Computed values

| formula | symmetry | system | method | remark | calculated band gap [eV] |
|---|---|---|---|---|---|
| La2Cu4As2P | C2221 | - | PBEsol | - | 0.0 |
| La2O6VZn | R-3 | - | HSE06 | - | 2.8 |
| LaScZn8Ga4 | C2/m | - | r2SCAN+D3(BJ)-ATM | - | 0.0 |
| TiVW(100) | P4/nmm | 7.7 Å thin film | HSE06 | - | 0.0 |
| CdHgTe2 | - | film, in (001) orientation,, thickness ≈ 12 Å, indices referred to the ordered cell, Se substituted for the outermost Te | HSE12s | - | 1.3 |
| MnNbRuTi | - | film, in (110) orientation,, ca. 9 Å thick, outermost manganese exchanged for rhenium | HSE06 | - | 0.0 |
| TiAlIr2Co4 | Pmm2 | - | PBEsol | - | 0.0 |
| BaSb2Th(11-20) | R-3m | 11.5 Å thin film | HISS | - | 0.4 |
| CaO6RuSr2 | Fm-3m | - | PBEsol+DMFT | not the ground state | 0.0 |
| rock-salt SbY | - | - | r2SCAN+rVV10 | - | 0.0 |
| C2PSeTi4 | P-6m2 | - | HSE06 | - | 0.0 |
| Al3Ge2NiY3(10-10) | P-62m | 6.0 Å thin film | r2SCAN | - | 0.0 |
| AuIrLa3(100) | Cmcm | 8.3 Å thin film | HSE06 | - | 0.0 |
| Pt2Se3Te | P2/m | 2D slab, layer count 1 | r2SCAN | - | 0.7 |
| GeHf2NiSi(010) | C2/m | 7.7 Å thin film | HSE06 | - | 0.0 |
| CuS2Y(100) | Pnma | 6.6 Å thin film | SOGGA | - | 2.0 |